Simulation summary

Task: estimate the optB88-vdW//rev-vdW-DF2 result for HCHO* → CH2* + O* on acac-precovered Ru(0001) (2.5 acac/nm²) (1.59 nm² cell, acac: acetylacetonate) (remark: the same calculation in rev-vdW-DF2 missed its lab check on clean surfaces' barriers; the barrier may be too high, as the path starts above the reactants' lowest state; the clean surface's cell may differ in width).
Answer: energy of the transition state less that on the clean surface, both relative to the gas 0.31 eV

Task: estimate the rev-vdW-DF2 result for the reaction Rh(C2H4)2(acac)* → Rh(C2H4)2* + acac* on Rh(111) precovered with 10.2 O per nm² (1.57 nm² cell, acac: acetylacetonate) (remark: this method missed its lab check on clean surfaces' barriers; it binds differently on the clean surface).
Answer: energy of the transition state less that on the clean surface, both relative to the gas 2.24 eV

Task: estimate the RPBE//rev-vdW-DF2 result for the reaction MoCpN(CO)* → MoCpN* + CO* on Mo(110) precovered with 10.7 O per nm² (1.12 nm² cell) (remark: the layer has a lower arrangement that the search missed; the barrier may be far too high, as the path may not begin at the reactant's lowest pose; the layer rearranges into a higher form than its reference, and a lower one may exist; the clean surface was searched harder than the layer; it binds differently on the clean surface).
Answer: energy of the transition state less that on the clean surface, both relative to the gas 2.35 eV

Q: What does RPBE//rev-vdW-DF2 give for HCHO* → HCO* + H* on Ir(111) with 2.5 Me-amd per nm² (1.61 nm² cell, Me-amd: N,N'-dimethylacetamidinate) (remark: the clean surface's value is doubtful; the clean surface's cell may differ in width)?
A: The energy of the transition state less that on the clean surface, both relative to the gas is -0.04 eV.